Computed values

Crystal, System, Theory, Remark, Initial-state Ga 1s binding energy relative to the average for gallium in the defect-free film [eV], Initial-state chemical shift of the Ga 1s XPS binding energy from the same atom's defect-free value [eV]
amorphous InGaZnO4 generated with a cooling rate of 270 K/ps, "Ga atom (bonded to 4 O; 3.13 Å from the defect) at interstitial H (charge -1; as H on metal; nearest metals In at 1.9 Å, In at 1.9 Å, Zn at 2.9 Å, Ga at 3.1 Å and Zn at 3.7 Å)", r2SCAN, "not checked against measurements; a learned potential made the glass; usually not the lowest form at this charge; without the cell's charged background, about 0.2 eV higher per unit of positive charge; with the core hole its sign may differ", 0.09, -0.29
amorphous Ga2O3, "Ga atom (bonded to 5 O; 3.81 Å from the defect) at an O vacancy (charge +2; the missing O was bonded to 3 Ga; nearest metals Ga at 2.6 Å, Ga at 2.8 Å, Ga at 2.8 Å, Ga at 3.0 Å and Ga at 3.2 Å)", r2SCAN, "not checked against measurements; a learned potential made the glass; without the cell's charged background, about 0.2 eV higher per unit of positive charge; with the core hole its sign may differ", -0.14, 0.10
"amorphous mixed oxide of indium, gallium and zinc in the atomic proportions 1:3:2", "Ga atom (with a share of the trapped electrons; neighbours O at 1.87, 1.90 and 1.91 Å; nearest metal Ga at 2.49 Å; 4.19 Å from the defect) at interstitial H (charge -1; as a hydroxyl; nearest metals Zn at 2.3 Å, Ga at 2.4 Å, Ga at 2.4 Å, In at 2.8 Å and In at 3.2 Å)", r2SCAN, "not checked against measurements; a learned potential made the glass; metals trap two of the electrons, and in HSE06 such forms are almost never as stable as charge +1; includes a lasting rearrangement of the glass; without the cell's charged background, about 0.2 eV higher per unit of positive charge; with the core hole its sign may differ", 0.13, 0.37
"amorphous mixed oxide of indium, gallium and zinc in the atomic proportions 1:1:4", "Ga atom (bonded to 4 O; 2.97 Å from the defect) at an O vacancy (charge +2; the missing O was bonded to 2 Ga and 1 Zn; nearest metals Zn at 2.6 Å, Ga at 3.0 Å, Zn at 3.1 Å, Ga at 3.1 Å and In at 3.1 Å)", r2SCAN, "not checked against measurements; a learned potential made the glass; includes a lasting rearrangement of the glass; without the cell's charged background, about 0.2 eV higher per unit of positive charge; with the core hole its sign may differ", 0.06, -0.01